Computed values

SrTiO3 perovskite, monodomain epitaxial (111) film, misfit strain 0%, P-1 symmetry, a ≤ b ≤ c in pseudocubic notation, at 0 K and constant strain by DFT (LDA) (remark: the same calculation in r2SCAN+rVV10 missed its lab check; functionals disagree on whether it's polar; omits the quantum motion that keeps real SrTiO3 non-polar) → effective dielectric constant perpendicular to the film plane over a ±1 MV/cm field range 262, induced out-of-plane polarisation at a field of 1 MV/cm 23.07 μC/cm², out-of-plane energy storage density at 1 MV/cm 8.97 J/cm³
gaseous AlMe(NHMe)⁻, anion of: methyl(methylamido)aluminium by ωB97M-V//ωB97X-D3(BJ) → spin multiplicity of the ground state 1
NH2/NH3-terminated AlN(0001) (3:1 ratio, all surface Al atoms capped), band of the rock of NH3 bonded to Al (6 modes per cell), 1.0 nm² per periodic cell by DFT-PBEsol (remark: not checked against measurements; the slab has an unscreened polarization field; rough, from few k-points) → sum of the two in-plane components of the infrared intensity per cell 1700 km/mol
aqueous cleavage of the Si-O bond of Si(OCH3)2(CH2OC(O)(CH2CH2CH3))-OCH3 by OH⁻, 1 M etchant, 3 more waters treated explicitly, associative channel by ωB97M-V/SMD//B3LYP-D4 (remark: this method missed its lab check) → ΔE_elec of the reactant complex vs. separated reactants -39.1 kJ mol⁻¹, ΔE_el(separated reactants → TS1, Si–O formation + H transfer) -23.2 kJ mol⁻¹, electronic energy of INT (adduct) relative to infinitely separated reactants -78.2 kJ mol⁻¹, E_elec(TS2, Si–O breaking and H transfer) − E_elec(separated reactants) -42.5 kJ mol⁻¹, electronic energy of the post-reactive complex measured from the reactants at infinite separation -96.8 kJ mol⁻¹
clean ruthenium (0001) surface, reaction Ru(tmm)(CO)3 → C7H5O3Ru* + H* (by C-H scission; Ru(tmm)(CO)3 = tricarbonyl(trimethylenemethane)ruthenium) at a full inhibitor layer of 1,2,4-triazole (bound by triazole → C2H3N3*; 3.8 per nm²), A = 1.57 nm², P = 10 Pa by transition-state theory on optB88-vdW//r²SCAN+rVV10 (remark: not checked against measurements; with estimated vibrations) → Arrhenius activation energy of the surface reaction starting from the adsorbed state at 250 °C 1.29 eV, log10 of the rate constant from the adsorbed state in s⁻¹ at 250 °C 0.0, common logarithm of the rate coefficient for the reverse process (per second) at 250 °C 6.2, log10 of the reaction probability at 250 °C -11.1
a-Si3N4 slab terminated by NH2 (4.3 nm⁻²) and NH (4.3 nm⁻²), reaction CHO2* + H* → HCOOH at a full inhibitor layer of HCOOH (bound by HCOOH + NH2* → CHO2* + NH3; 4.3 per nm²), in-plane cell area 1.16 nm² by HSE06-D3(BJ)//r²SCAN+rVV10 (remark: r2SCAN+rVV10 missed its lab check on layers' densities and losses; its edge-sharing tetrahedra may be unusually reactive; one patch of a glass that a learned potential made; the slab has a lower form) → energy of reaction to the separated products 4.78 eV
gaseous [LiH]2, name: lithium hydride dimer by ωB97X-D3(BJ) → energy of zero-point vibrations 0.335 eV
the gas-phase dissociation Sn(NEtMe)4⁺ → Sn(NEtMe)3⁺ + NEtMe by ωB97M-V//ωB97X-D3(BJ) (remark: not checked against measurements) → E_diss at 0 K 1.64 eV